First-principles data

With r2SCAN+U, we obtain for Mn4O7 (space group P-1) a number of electrons in occupied 3d states per Mn atom of 4.8, a barycentre of the filled part of the Mn 3d band referenced to the valence band edge E_v of -4.78 eV, a number of electrons in occupied 2p states per O atom of 5.0 and a barycentre of the filled part of the O 2p band referenced to the valence band edge E_v of -4.30 eV. Calculations on LiGeTaO5 (space group P21/c) with r²SCAN yield a number of electrons in occupied 4s states per Ge atom of 0.5, a barycentre of the filled part of the Ge 4s band referenced to the valence band edge E_v of -7.21 eV, a number of electrons in occupied 4p states per Ge atom of 0.9, a barycentre of the filled part of the Ge 4p band referenced to the valence band edge E_v of -4.06 eV, a number of electrons in occupied 5d states per Ta atom of 2.3 and a barycentre of the filled part of the Ta 5d band referenced to the valence band edge E_v of -3.63 eV. With r2SCAN+U+rVV10, we obtain for VSnF2 (space group C2/m, No. 12) a number of electrons in occupied 5s states per Sn atom of 1.7, an occupied Sn 5s band centre relative to E_F of -6.63 eV, a number of electrons in occupied 5p states per Sn atom of 2.3, an occupied Sn 5p band centre relative to E_F of -2.65 eV, a number of electrons in occupied 3d states per V atom of 3.4 and an occupied V 3d band centre relative to E_F of -1.97 eV. With r2SCAN+rVV10, we obtain for ZrCuKTe3 (space group P21/m, No. 11) a number of electrons in occupied 5s states per Te atom of 1.8, a barycentre of the filled part of the Te 5s band referenced to the valence band edge E_v of -11.31 eV, a number of electrons in occupied 5p states per Te atom of 4.7 and a barycentre of the filled part of the Te 5p band referenced to the valence band edge E_v of -2.86 eV. Calculations on RhZr3Sc3Te2 (space group P-62m, No. 189) with r²SCAN yield a number of electrons in occupied 3d states per Sc atom of 1.9, an occupied Sc 3d band centre relative to E_F of -1.75 eV, a number of electrons in occupied 4d states per Zr atom of 3.3, an occupied Zr 4d band centre relative to E_F of -1.87 eV, a number of electrons in occupied 4d states per Rh atom of 8.4 and an occupied Rh 4d band centre relative to E_F of -3.02 eV. With r2SCAN+rVV10, we obtain for C16H14CdN4O2Se2 (space group P21/c) a number of electrons in occupied 4d states per Cd atom of 10, a barycentre of the filled part of the Cd 4d band referenced to the valence band edge E_v of -6.99 eV, a number of electrons in occupied 2p states per C atom of 2.7, a barycentre of the filled part of the C 2p band referenced to the valence band edge E_v of -5.04 eV, a number of electrons in occupied 2p states per O atom of 4.6 and a barycentre of the filled part of the O 2p band referenced to the valence band edge E_v of -3.35 eV. With r²SCAN, we obtain for Dy2B4C (space group Immm, No. 71) a number of electrons in occupied 5d states per Dy atom of 2.0, an occupied Dy 5d band centre relative to E_F of -3.42 eV, a number of electrons in occupied 2p states per B atom of 2.4, an occupied B 2p band centre relative to E_F of -3.95 eV, a number of electrons in occupied 2p states per C atom of 3.3 and an occupied C 2p band centre relative to E_F of -4.70 eV. With r²SCAN, we obtain for ZnPd2Y7 (space group P4/mbm, No. 127) a number of electrons in occupied 4d states per Y atom of 2.1, an occupied Y 4d band centre relative to E_F of -1.31 eV, a number of electrons in occupied 4d states per Pd atom of 9.3, an occupied Pd 4d band centre relative to E_F of -3.60 eV, a number of electrons in occupied 3d states per Zn atom of 9.9 and an occupied Zn 3d band centre relative to E_F of -7.04 eV. With r2SCAN+rVV10, we obtain for C6H9N3S3 (space group P63/m, No. 176) a number of electrons in occupied 3p states per S atom of 3.8 and a barycentre of the filled part of the S 3p band referenced to the valence band edge E_v of -2.60 eV. With r²SCAN, we obtain for Th2RhB10 (space group Pbam) a number of electrons in occupied 2p states per B atom of 2.4 and an occupied B 2p band centre relative to E_F of -5.44 eV. Calculations on PrCoC6N6 (space group P63/mmc, No. 194) with r²SCAN yield a number of electrons in occupied 2p states per N atom of 3.6 and a barycentre of the filled part of the N 2p band referenced to the valence band edge E_v of -2.15 eV. With r²SCAN, we obtain for CrTi3B4 (space group Pmmm, No. 47) a number of electrons in occupied 3d states per Ti atom of 2.8, an occupied Ti 3d band centre relative to E_F of -2.22 eV, a number of electrons in occupied 3d states per Cr atom of 5.0, an occupied Cr 3d band centre relative to E_F of -1.58 eV, a number of electrons in occupied 2p states per B atom of 2.6 and an occupied B 2p band centre relative to E_F of -4.22 eV. With r²SCAN, we obtain for SnPd8Ge2 (space group C2/m, No. 12) a number of electrons in occupied 4s states per Ge atom of 1.4, an occupied Ge 4s band centre relative to E_F of -9.44 eV, a number of electrons in occupied 4p states per Ge atom of 2.6 and an occupied Ge 4p band centre relative to E_F of -4.38 eV. With r²SCAN, we obtain for AgPdGaF6 (space group P42nm) a number of electrons in occupied 4p states per Ga atom of 0.5, a barycentre of the filled part of the Ga 4p band referenced to the valence band edge E_v of -5.86 eV, a number of electrons in occupied 2p states per F atom of 5.6 and a barycentre of the filled part of the F 2p band referenced to the valence band edge E_v of -4.56 eV. With r²SCAN, we obtain for Ga3Co4Mn (space group Pmmm, No. 47) a number of electrons in occupied 3d states per Mn atom of 5.7, an occupied Mn 3d band centre relative to E_F of -2.38 eV, a number of electrons in occupied 3d states per Co atom of 8.0, an occupied Co 3d band centre relative to E_F of -1.84 eV, a number of electrons in occupied 4s states per Ga atom of 1.1 and an occupied Ga 4s band centre relative to E_F of -7.59 eV. Calculations on ScPd6In5 (space group Cmmm) with r²SCAN yield a number of electrons in occupied 3d states per Sc atom of 1.7, an occupied Sc 3d band centre relative to E_F of -2.71 eV, a number of electrons in occupied 4d states per Pd atom of 9.4, an occupied Pd 4d band centre relative to E_F of -3.39 eV, a number of electrons in occupied 5s states per In atom of 1.0 and an occupied In 5s band centre relative to E_F of -6.67 eV.